Computed values

| Formula | Space group | Case | Theory | Remark | Result |
|---|---|---|---|---|---|
| gold(311) surface | Im-3m, cubic | 6.4-Å-thick slab | r2SCAN | - | DOS within ~0.2 eV of EF 0.292 states/eV per atom |
| Sc5CNCl7 | P1 | close pair | HISS | doubtful: it includes the strain energy of another functional's geometry | energy of the pair relative to the two isolated defects 0.115 eV |
| FrK2NbO4(100) surface | I-42m, tetragonal | 13.0-Å-thick slab | HISS | - | computed band-gap energy 5.06 eV |
| 4H-silicon carbide | - | iron substituting for silicon (site 2 of 2), 1 out of 16 | PBEsol | - | energy of substitution 3.52 eV |
| stannite CFTS(100) surface | - | 10.8-Å-thick slab | HSE06 | not the ground state | maximum atom-resolved spin moment 3.573 μ_B |
| Ti2Ta4Nb | P-1, triclinic | - | r²SCAN+D3(BJ)-ATM | - | average volume per atom 17.6 Å³/atom |
| Zn7S6Te | R3m, rhombohedral | neutral tellurium-on-zinc antisite defect (site 2 of 7), 42-atom supercell | BEEF-vdW | - | total spin magnetic moment of the cell 0.000 μ_B; maximum atom-resolved spin moment 0.000 μ_B |
| Cd2Hg3SeTe4 | C2, monoclinic | - | PBEsol | - | enthalpy of formation -0.26 eV/atom |
| β-indium monoselenide | P6_3/mmc, hexagonal | gold substituting for selenium, 1 out of 16 | rev-vdW-DF2 | doubtful: the moment doesn't fit the electron count, so bands are partly filled on this k-mesh | total spin magnetic moment of the cell 0.781 μ_B; maximum atom-resolved spin moment 0.079 μ_B |
| RbKC2O2 | Cmcm, orthorhombic | - | SevenNet-0 (machine-learned potential) | doubtful: the cell and its end members may not have kept one structure | enthalpy of mixing ΔH_mix from the I4/mmm end members KCO and RbCO 5.079 meV per atom |
| LaPd8In2(010) surface | P-1, triclinic | 18.5-Å-thick slab | N12 | - | workfunction 4.24 eV |
| TaAu4 | I4/mmm, tetragonal | - | r²SCAN+D3(BJ)-ATM | - | DOS within ~0.4 eV of EF 0.419 states/eV per atom |
| Sr3LiAu2Sn3 | R32, rhombohedral | - | PBEsol | - | enthalpy of formation -0.68 eV/atom |
| InGa4Al | C2/m, monoclinic | - | WC | doubtful | DOS within ~0.2 eV of EF 0.392 states/eV per atom |
| Sc4BiSb2 | I-42d, tetragonal | neutral antimony monovacancy, 28-atom supercell | r²SCAN+SOC | - | DOS within ~0.4 eV of EF 1.072 states/eV per atom |
| SiSbTe3 | R-3, rhombohedral | 2D slab, 4 monolayers | HSE06+D3 | - | cleavage energy 0.21 J m-2 |